Calculated properties

[LAK on r2SCAN geometries] a-InGaZnO (In:Ga:Zn = 2:3:1), In atom (bonded to 6 O; 3.58 Å from the defect) at interstitial H (charge +1; as a hydroxyl; nearest metals Ga at 2.6 Å, In at 2.6 Å, Ga at 2.7 Å, In at 2.8 Å and In at 3.0 Å) (remark: such values missed their lab check, which had only other elements; a learned potential made the glass): indium-115 quadrupolar coupling C_Q = 208 MHz
[PBEsol on r2SCAN+rVV10 geometries] Ruddlesden-Popper Ca3Zr2O7, stress-free, space group Cmc21, the ideal Ruddlesden-Popper cell's axes a ≤ b (remark: not checked against measurements): mean Born dynamical charge of calcium in the a direction = 2.36 e, mean Born charge of calcium in the b direction = 2.36 e, Born effective charge along c averaged over all Ca ions = 2.48 e, mean Born dynamical charge of zirconium in the a direction = 5.74 e, mean Born charge of zirconium in the b direction = 5.74 e, Born effective charge along c averaged over all Zr ions = 5.21 e
[HSE06] wurtzite AlN in P63mc, B on Al's site, charge +1, spin 1/2, about Cs symmetry, nucleus: N with 4 Al at 1.88 to 1.91 Å, 2.91 Å from the atom with the most spin, mean of 2 alike: ¹⁴N Fermi contact hyperfine constant = 3.48 MHz, nitrogen-14 anisotropic hyperfine parameter (A∥ − a)/2 = 2.26 MHz, quadrupolar coupling constant CQ for nitrogen-14 = 0.09 MHz, Voronoi atomic spin population ρ = 0.038 electrons, site-projected net spin of s character (PAW sphere) = 0.002 electrons, local p-channel spin population (PAW-sphere projection) = 0.029 electrons
[rev-vdW-DF2//r2SCAN+rVV10] clean Cu(111), reaction Ru(EtCp)2 → C14H17Ru* + H* (by C-H scission; Ru(EtCp)2 = bis(ethylcyclopentadienyl)ruthenium) at a full inhibitor layer of 3-hexyne (bound by hexyne → C6H9* + ½ H2; 2.7 per nm²), lateral cell area: 1.48 nm² (remark: not checked against measurements; the inhibitors move aside, over an unknown barrier): energy change of reaction from isolated reactants to adsorbed products = 0.64 eV
[PBEsol] α-cristobalite SiO2(101) surface with 4.9 single silanol groups per nm², band of the bend of OH bonded to In and Si (one mode per cell) at the reacting site after the step O-H* + InMe3 → O-InMe2* + CH4, lateral cell size 1.6 nm² (remark: not checked against measurements; the product may have lower forms; rough, from few k-points): per-cell infrared absorption intensity summed over x and y in the surface plane = 55 km/mol
[r2SCAN] indium zinc oxide (amorphous, 1 In per 3 Zn), Zn atom (bonded to 4 O; 3.15 Å from the defect) at an O vacancy holding two H (charge 0; as two H on metals; the missing O was bonded to 2 In and 2 Zn; nearest metals Zn at 1.9 Å, Zn at 2.3 Å, In at 2.4 Å, In at 2.6 Å and Zn at 2.7 Å) (remark: such values missed their lab check; a learned potential made the glass; includes a lasting rearrangement of the glass): nuclear quadrupole coupling constant C_Q of ⁶⁷Zn = 20.4 MHz, EFG asymmetry parameter η = 0.30
[r2SCAN] interstitial H at the coincidence interface of tetragonal MoSi2(110) with β-Si3N4(0001), 1 solute per 0.53 nm², 3:1 surface unit cell match, twist angle 29.9°, Si3N4 strain 3.1% and 2.8% (remark: this method missed its lab check; an idealized interface, with no sites tried inside the Si3N4; may not be fully relaxed; the fracture surfaces are metastable): Rice-Wang change in cleavage work per impurity atom (negative when embrittling), impurity left on the MoSi2 side of the cleaved interface = 0.12 eV, ΔW_sep/A, solute on the MoSi2 fracture surface = 0.04 J m⁻²
[a collision-limit estimate on ωB97M-V//PBE0-D3(BJ)] gas-phase reaction Cu(hfac)(SMe2) → Cu(hfac) + Me2S, hfac: hexafluoroacetylacetonato (remark: not checked against measurements): log10 of the upper-bound first-order rate constant (s⁻¹) in the high-pressure limit at 200 °C = 2.6, log10 of the upper-bound first-order rate constant (s⁻¹) in the high-pressure limit at 300 °C = 5.3, log10 of the upper-bound first-order rate constant (s⁻¹) in the high-pressure limit at 400 °C = 7.2
[r2SCAN+rVV10] antipolar Pbca phase of HfO2, epitaxially strained to the (001) plane of the polar phase at +2% biaxial strain, in its own lowest-energy orientation: average AIM (Bader) charge of Hf = 2.73 e, average AIM (Bader) charge of O = -1.37 e
[r2SCAN] a-InGaZnO (In:Ga:Zn = 1:1:2), O atom (bonded to 2 Ga and 1 Zn at 1.80 to 1.96 Å), quenched sample no. 5, free of defects (remark: such values missed their lab check; a learned potential made the glass): ¹⁷O quadrupole coupling constant (C_Q) = 5.86 MHz, EFG asymmetry parameter η = 0.07
[PBEsol ΔSCF on r2SCAN+rVV10 geometries] clean wurtzite ZnO(10-10), surface Zn atom (bonded to 3 O, and to Cl of the adsorbate; 0.1 Å below the adsorbate-free surface's top heavy atom) beside the adsorbed product of the step MoO2Cl2 → MoO2Cl* + Cl*, surface concentration Γ = 0.75 nm⁻² (remark: its lab check passed, but had no case like this; the product may have lower forms): Zn 2p3/2 core-level shift with respect to the substrate line = 0.27 eV
[HSE06 (partly with r2SCAN force constants) + T-matrix and Boltzmann transport] zincblende boron monoarsenide, C replacing B (C_B), charge-neutral paramagnetic centers with 1 unpaired electron, N_def = 1×10^20 cm^-3 (remark: the same calculation in r2SCAN missed its lab check; leaves out scattering by the defect's spin or reorientation; rough, as its electronic state depends on the k-points; the force constants are rough): lattice thermal conductivity κL at 300 K in the mass-only approximation for defect scattering = 1620 W/mK, phonon thermal conductivity at 300 K with defect-induced force-constant changes but no mass difference = 258 W/mK
[r2SCAN+rVV10] w-Al0.75Sc0.25N with 4.17% As on the anion sublattice, fully relaxed, single Al36Sc12N46As2 SQS: average Z*_Born(As) for directions perpendicular to c = -1.85 e, mean Z*zz of As (z ∥ c) = -2.42 e
[HSE06] alpha-aluminium oxide, N replacing O (N_O), charge +2, spin 1/2, about C1 symmetry, nucleus: Al with 6 O at 1.84 to 2.04 Å, 2.88 Å from the atom with the most spin: aluminum-27 nuclear quadrupole coupling eQV_zz/h = 6.28 MHz, EFG asymmetry parameter η = 0.44, Voronoi atomic spin population ρ = 0.008 electrons, site-projected net spin of s character (PAW sphere) = 0.002 electrons, local p-channel spin population (PAW-sphere projection) = 0.003 electrons, integrated d spin density inside the atomic PAW sphere = 0.002 electrons
[r2SCAN] amorphous In-Ga-Zn oxide (In:Ga:Zn = 10:1:1), O atom (bonded to 3 In and 1 Zn; 3.50 Å from the defect) at interstitial H (charge -1; as a hydroxyl; nearest metals In at 2.6 Å, In at 2.6 Å, In at 2.6 Å, In at 2.7 Å and In at 3.4 Å) (remark: such values missed their lab check; a learned potential made the glass; it may ionize in a larger cell; metals trap two of the electrons, and in HSE06 such forms are almost never as stable as charge +1): ¹⁷O quadrupole coupling constant (C_Q) = 1.88 MHz, EFG asymmetry parameter η = 0.49
[r2SCAN+rVV10] AlMe2(OiPr) adsorbed on bare Rh(111), coverage 1.01 per nm², reacted: split into AlC4H10O (on Rh) and CH3 (on Rh), 1 Al-C bond opened (remark: this method missed its lab check; counts from the monomer, though the vapour can be largely dimers; other products may be lower): reactive chemisorption energy, gas-phase reference (negative = exothermic) = -2.92 eV
[rev-vdW-DF2] layer of CH3O adsorbates on the mixed Sc–Si termination of ScSi(010) (axis convention c < a < b), simulation cell of 1.16 nm² in the surface plane (remark: not checked against measurements; the surface itself rearranges; the program warned about an electronic state): adsorbate formation energy, averaged over all adsorbates at 7.7/nm², with respect to CH4(g), H2O(g) and H2(g) = -0.54 eV, adsorbate formation energy, averaged over all adsorbates at 8.6/nm², with respect to CH4(g), H2O(g) and H2(g) = -0.45 eV
[r2SCAN+rVV10//rev-vdW-DF2] the reaction cyclo[C(CH2CH3)(O)CHCHCHCHCH]* → PhEt* + O* on Ru(0001), PhEt: ethylbenzene (remark: the same calculation in rev-vdW-DF2 missed its lab check): activation energy from the adsorbed reactant = 0.36 eV
[r2SCAN+rVV10] freestanding (211)-oriented antipolar Pbca Hf0.5Zr0.5O2 thin film with a thickness of 5 cation layers, indices in the a, b, c = 10.0, 5.2, 5.1 Å setting, Hf/Zr alternating plane by plane, after adsorption of 4 H2O per side per 90 Å² cell (remark: not checked against measurements; sensitive to the arrangement of H): average Bader charge per cation in cation layer 1 from the higher-E_vac surface = 2.67 e, average Bader charge per cation in cation layer 2 from the higher-E_vac surface = 2.67 e, average Bader charge per cation in cation layer 3 from the higher-E_vac surface = 2.67 e, average Bader charge per cation in cation layer 4 from the higher-E_vac surface = 2.67 e, average Bader charge per cation in cation layer 5 from the higher-E_vac surface = 2.67 e
[r2SCAN on r2SCAN+rVV10 geometries] TiN(111), with a full layer of O in the places of the next N, and H on one O in three, surface Ti atom (bonded to 3 O, and to O of the adsorbate; 0.6 Å above the adsorbate-free surface's top heavy atom) beside adsorbed atomic O, coverage 1.08 per nm² (remark: an idealized termination; a bond of the surface opens): ground-state Bader charge of Ti = 2.22 e, Bader charge on core-ionised Ti, counting the hole's positive charge = 1.88 e
[PBE0-D3(BJ)//ωB97X-D3(BJ)] loss of Br⁻ from RuCl2Br2 on gas-phase electron attachment to leave neutral RuCl2Br (remark: not checked against measurements): thermodynamic threshold (T = 0 K) = -1.29 eV
[r2SCAN+rVV10] amorphous ZrSiO4, one He atom, at one cell's bottleneck, in a ring of 2 Zr, 4 Si and 6 O atoms, centred 1.8 Å from the nearest atom of the undisturbed glass, closest contact He to O 2.10 Å (remark: a learned potential made the glass): jump length across the barrier = 5.3 Å, max net atomic shift over the hop (glass atoms only) = 0.3 Å, single-hop migration barrier from the shallower site (coarser settings) = 0.66 eV, hopping barrier for that one jump from its deeper minimum, using coarser settings = 0.86 eV
[r2SCAN-D4//ωB97X-D3(BJ)] gas-phase electron-impact dissociative ionization HNiPr2 + e⁻ → H⁺ + (CH3)2CHNHC(CH3)2 + 2e⁻, parent molecule: diisopropylamine: thermodynamic threshold (T = 0 K) = 17.14 eV
[HSE06 on r2SCAN+rVV10 geometries] m-ZrO2 (P21/c) with Ge on 6.25% of cation sites, dopants filling adjacent cation planes in turn normal to the polar-phase b axis, Zr30Ge2O64 periodic cell, no epitaxial constraint, relaxed lattice (remark: not checked against measurements): offset of the highest occupied level from that of the polar Pca2_1 phase, aligned at the anions = 0.02 eV, anion-aligned conduction band edge, with the polar Pca21 phase's conduction band edge as zero = -0.31 eV
[harmonic transition-state theory on RPBE//rev-vdW-DF2] TiCl4(ads) → TiCl3(ads) + Cl(ads) on C54-TiSi2(131) (Si/Ti termination, a < b < c) (remark: the saddle has no imaginary mode on a rigid slab; it probably has a faster way to split): log10 kf(200 °C) in s⁻¹ = 13.0, log10 kf(300 °C) in s⁻¹ = 13.1, log10 kf(400 °C) in s⁻¹ = 13.1, log10 of the reverse rate coefficient in s⁻¹ per surface site at 300 °C, for unit coverages of the reacting species = -0.6, log₁₀ of the surface reaction probability per collision from the gas phase at 300 °C = 0.0
[HSE06-D3(BJ)//r2SCAN+rVV10] Ge(100)-(2×1), with one H on each dimer atom, reaction Ge-H* + SiH3Cl → Ge-Cl* + SiH4, 1.28 nm² cell (remark: not checked against measurements): energy change of reaction from isolated reactants to adsorbed products = -0.20 eV, ΔE_rxn (separated reactants → separated products) = 0.04 eV, desorption energy E_des of the gas-phase product = 0.23 eV
[HSE06 on r2SCAN+rVV10 geometries] Ti-alloyed polar Pca2₁ Hf0.5Zr0.5O2 with Ti on 6.25% of cation sites, +1% biaxial strain relative to the polar phase's (111) plane, lowest-energy orientation for this phase, one Hf15Zr15Ti2O64 SQS cell (remark: not checked against measurements): relative energy with respect to the ferroelectric Pca2_1 film = 0.0 meV per formula unit
[r2SCAN-D4//ωB97X-D3(BJ)] gaseous SnFI2, name: fluorodiiodotin (remark: not checked against measurements): ionization energy without geometry relaxation = 8.79 eV, adiabatic IP = 8.27 eV, EA_adiab = 3.82 eV
[r2SCAN+rVV10] zinc blende AlN with Mg on 2.08% of the cation sites and O on 2.08% of the anion sites, stress-free, one quasi-random Al47MgN47O cell: cell volume per cation = 20.86 Å³
[r2SCAN] reduced-density amorphous InGaZnO4 (ρ = 5.24 g cm⁻³), In atom (neighbours O at 2.10, 2.10, 2.11 and 2.15 Å; H at 1.85 Å; nearest metal Zn at 3.25 Å; 1.85 Å from the defect) at interstitial H (charge -1; as H on metal; nearest metals In at 1.9 Å, In at 2.1 Å, Ga at 3.1 Å, Zn at 3.3 Å and Zn at 3.5 Å) (remark: not checked against measurements; a learned potential made the glass; usually not the lowest form at this charge; without the cell's charged background, about 0.2 eV higher per unit of positive charge; with the core hole its sign may differ): initial-state ΔBE(In 1s) vs. the In mean in the defect-free film = -0.28 eV, change in the atom's initial-state In 1s binding energy on introducing the defect = -0.46 eV
[r2SCAN+rVV10] amorphous hydrogenated silicon with 10 at.% hydrogen content (simulated as H12Si108), reaction Si-H + H2 → Si-H + H2 of one molecule with one Si-H bond, at one 1.49 Å bond picked as typical, with the attacked Si bonded to 1 H and 3 Si, and the leaving H to 1 Si (remark: a learned potential made the glass): computed zone-center band gap of the bare supercell before adding the molecule = 1.25 eV, computed Γ-point band gap of the supercell in the pre-reaction complex = 1.28 eV, computed transition-state band gap at Γ = 1.21 eV, computed Eg(Γ) of the product cell = 1.25 eV
[detailed balance with unit sticking on RPBE//rev-vdW-DF2] H2O(ads) on CoSi(100) with Co/Si termination (remark: the same calculation in rev-vdW-DF2 missed its lab check on binding energies): log10 of the desorption rate constant in s⁻¹ at 200 °C = 13.0, log10 of the desorption rate constant in s⁻¹ at 300 °C = 13.4, log10 of the desorption rate constant in s⁻¹ at 400 °C = 13.6